| Compound | System | Theory | Remark | Result |
|---|---|---|---|---|
| a-In-Ga-O (cation ratio In:Ga = 1:5) | O atom (bonded to 1 In and 2 Ga; 3.31 Å from the defect) at interstitial H (charge +1; as a hydroxyl; nearest metals Ga at 2.5 Å, Ga at 2.6 Å, In at 2.8 Å, Ga at 2.8 Å and Ga at 2.8 Å) | r2SCAN | such values missed their lab check; a learned potential made the glass; includes a lasting rearrangement of the glass | electric quadrupole coupling constant C_Q of the O-17 nucleus 5.75 MHz; quadrupole asymmetry parameter η 0.89 |
| hydroxylated monoclinic HfO2(-111), with 2.3 terminal OH and 2.3 bridging OH per nm² | C atom (in C8H19HfO3; bonded to O and 3 C; one of 2 alike) of the adsorbed product of the step O-Hf(OtBu)3* + H2O → O-Hf(OH)(OtBu)2* + tBuOH (earlier: Hf(OtBu)4 binds at O-H and loses OtBu as tBuOH), coverage 0.76 per nm² | PBEsol ΔSCF on r2SCAN+rVV10 geometries | not checked against measurements; the product may have lower forms | core-level C 1s binding-energy shift (relative to C bonded to O and 3 C in gaseous Hf(OtBu)4) 0.15 eV |